TbTlSe2 (R-3m): calculated and measured properties

Lattice constant a: expt.: 4.21 Å (α-NaFeO2 type) | calculated: GGA-PBEsol 4.128 Å
Lattice constant c: expt.: 23.13 Å (α-NaFeO2 type) | calculated: GGA-PBEsol 22.73 Å